Simulation summary

| Compound | System | expt. | Theory | Remark | Result |
|---|---|---|---|---|---|
| CaMoO$_{4}$(112) covered by Cu(111) | - | - | r2SCAN+rVV10 with HSE06 band edges | - | Schottky barrier Φ$_{n}$ 0.63 eV |
| Sc$_{2}$C(0001) deposited on Ba$_{5}$Ta$_{4}$O$_{15}$(0001) | - | - | r2SCAN+rVV10 | this method failed a lab check: work of separation | work per unit area to separate the interface into two free surfaces 1.43 J/m^2 |
| AgMg(110) on CoSi(001) (FeSi structure) | - | - | r2SCAN+rVV10 | - | reversible work per unit area to separate the interface into two free surfaces 2.36 J/m^2; adhesion work (no more than twice the surface energy of the metal) 2.18 J/m^2; Young contact angle θ$_{Y}$ 0 °; separation between the metal and substrate slabs 2.11 angstrom |
| TiSi$_{2}$/Si(111) interface, with Te segregation | - | - | r2SCAN meta-GGA | - | interfacial energy 1.36 J/m^2 |
| MoN(10$\bar{1}$1) covered by Os(0001) | - | - | r2SCAN+rVV10 | - | reversible work per unit area to separate the interface into two free surfaces 4.66 J/m^2; adhesion work (no more than twice the surface energy of the metal) 4.66 J/m^2; Young contact angle θ$_{Y}$ 74 °; separation between the metal and substrate slabs 1.94 angstrom |
| Fm-3m ZrO2(111) on Pnma Sn2S3(001) | - | - | r2SCAN+rVV10 with HSE06 band edges | - | E$_{v}$(film) - E$_{v}$(substrate) -2.84 eV; E$_{c}$(film) - E$_{c}$(substrate) 0.93 eV |
| NbAu2 on β-Ga2O3(001) | - | - | r2SCAN meta-GGA | - | interfacial energy -0.66 J/m^2 |
| P substituting for Ge or Si at the CoSi$_{2}$(001)/Si$_{0.5}$Ge$_{0.5}$(001) interface | 1.62×10¹⁴ per cm² | - | HSE06 hybrid DFT | an idealized interface; the same calculation in r2SCAN failed its lab check | Schottky barrier height for electrons, φ$_{Bn}$ 0.28 eV; SBH for holes 0.65 eV |
| CaO(100) deposited on cubic GeTe(100) | - | - | r2SCAN+rVV10 | - | work per unit area to separate the interface into two free surfaces 0.43 J/m^2; minimum distance across the interface d$_{min}$ 3.26 angstrom; interface dipole -0.75 eV |
| La$_{2}$SiO$_{5}$(100) covered by In(101) | - | - | r2SCAN+rVV10 | this method failed a lab check: a work of adhesion's change between two substrates | reversible work per unit area to separate the interface into two free surfaces 0.86 J/m^2; adhesion work (no more than twice the surface energy of the metal) 0.86 J/m^2 |
| (010)-oriented ScSi contact on (001)-oriented silicon, with indium substituted for silicon at the interface | 1.69×10¹⁴ per cm² | - | r2SCAN meta-GGA | a nearly equal site gives another shift; the Fermi level reaches a band edge; a lone dopant may differ; an idealized interface; this method failed its lab check | ΔSBH for electrons (doped − undoped) 0.05 eV |
| LuSi/Ga$_{2}$AsP(001) interface | - | - | r2SCAN with HSE06 band edges | this method failed its lab check | Schottky barrier Φ$_{n}$ 0.88 eV; Schottky barrier Φ$_{p}$ 0.93 eV |
| SrO(001) covered by CoAl(110) | - | - | r2SCAN+rVV10 with HSE06 band edges | - | Schottky barrier Φ$_{n}$ 3.06 eV |
| MgWO$_{4}$(110) deposited on SrO$_{2}$(001) | - | - | r2SCAN+rVV10 | - | work per unit area to separate the interface into two free surfaces 0.50 J/m^2; minimum distance across the interface d$_{min}$ 1.91 angstrom; interface dipole 1.15 eV |
| TiN/GaSb(100) interface | - | - | r2SCAN meta-GGA | - | interfacial energy 1.36 J/m^2 |
| TaSi$_{2}$(11$\bar{2}$1) covered by Nb(110) | - | - | r2SCAN+rVV10 | - | separation between the metal and substrate slabs 2.03 angstrom |
| crystalline CuOs on amorphous Al2O3 with 7 O/nm² between them | - | - | r2SCAN meta-GGA | a learned potential made the glass; this method failed its lab check | gate electrode EWF 5.972 eV |
| B-terminated AlB$_{2}$(0001) covered by CoAl(110) | - | - | r2SCAN+rVV10 | - | reversible work per unit area to separate the interface into two free surfaces 3.60 J/m^2; adhesion work (no more than twice the surface energy of the metal) 3.60 J/m^2; Young contact angle θ$_{Y}$ 70 °; separation between the metal and substrate slabs 1.83 angstrom |
| tetragonal MoO$_{2}$(101) deposited on CaI$_{2}$(0001) | - | - | r2SCAN+rVV10 | this method failed a lab check: work of separation | work per unit area to separate the interface into two free surfaces 0.31 J/m^2 |
| bilayer TiGeTe | - | - | r2SCAN+rVV10 | - | normal stiffness K$_{n}$ 37.1 GPa/nm; interlayer shear stiffness 34.4 GPa/nm; vertical separation Δz from the lower layer's top atom to the upper layer's bottom atom 2.986 angstrom |
| ZnS0.1875Se0.5Te0.3125/Zn0.625Cd0.375S0.375Se0.625 on GaAs(001) | - | - | HSE06 + SOC | - | E$_{c}$(second layer) - E$_{c}$(first layer) -0.450 eV; E$_{v}$(first layer) - E$_{v}$(second layer) 0.584 eV; calculated band gap E$_{g}$ of the first layer 1.955 eV; calculated band gap E$_{g}$ of the second layer 2.089 eV |
| SrN$_{6}$(011) with a PdCoO$_{2}$(01$\bar{1}$2) overlayer | - | - | r2SCAN+rVV10 with HSE06 band edges | this method failed a lab check: a barrier's change between two metals on one substrate | Schottky barrier Φ$_{n}$ 2.66 eV; Schottky barrier Φ$_{p}$ 2.25 eV |
| Cu$_{2}$ZnGeSe$_{4}$(001)/InGa$_{3}$N$_{4}$(010) [wurtzite (11-20)] heterointerface | - | - | r2SCAN+rVV10 with HSE06 band edges | - | E$_{v}$(film) - E$_{v}$(substrate) 0.54 eV; E$_{c}$(film) - E$_{c}$(substrate) -0.85 eV |
| PtGa2 on Si(110) | - | - | r2SCAN meta-GGA | - | interfacial energy 0.80 J/m^2 |
| cubic CdSe(100)/CuInTe$_{2}$(001) heterointerface, fit 2 | - | - | r2SCAN+rVV10 with dielectric-dependent hybrid r2SCAN band edges | not checked against measurements | E$_{v}$(film) - E$_{v}$(substrate) -1.41 eV; E$_{c}$(film) - E$_{c}$(substrate) -0.43 eV |
| RuZn$_{3}$/AlP(001) interface | - | - | r2SCAN with HSE06 band edges | this method failed its lab check | Schottky barrier Φ$_{n}$ 0.63 eV; Schottky barrier Φ$_{p}$ 1.63 eV |
| Y$_{2}$C/InP(100) interface | - | - | r2SCAN with HSE06 band edges | this method failed its lab check | Schottky barrier Φ$_{n}$ -0.22 eV; Schottky barrier Φ$_{p}$ 1.56 eV |
| NiSi$_{2}$(110) deposited on AlB2-type YSi$_{2}$(10$\bar{1}$0) | - | - | r2SCAN+rVV10 | - | work per unit area to separate the interface into two free surfaces 1.51 J/m^2; minimum distance across the interface d$_{min}$ 2.22 angstrom; V$_{CPD}$ 0.04 eV |
| Au(001) on HfO2(110) (polar orthorhombic hafnia structure) | - | Au on HfO2: Schottky barrier for electrons = 3.7 eV (film, internal photoemission) | r2SCAN+rVV10 with HSE06 band edges | - | Schottky barrier Φ$_{n}$ 3.31 eV |
| LiC(112)/Sr$_{2}$PdO$_{3}$(001) heterointerface | - | - | r2SCAN+rVV10 with HSE06 band edges | - | E$_{v}$(film) - E$_{v}$(substrate) -1.80 eV; E$_{c}$(film) - E$_{c}$(substrate) 0.82 eV |
| SnO$_{2}$(110) covered by Ir(111) | - | - | r2SCAN+rVV10 with HSE06 band edges | - | Schottky barrier Φ$_{n}$ 0.26 eV |
| SnSe$_{2}$(0001)/WS$_{2}$(0001) heterointerface | - | - | r2SCAN+rVV10 with HSE06 band edges | - | E$_{v}$(film) - E$_{v}$(substrate) -0.82 eV; E$_{c}$(film) - E$_{c}$(substrate) -1.06 eV |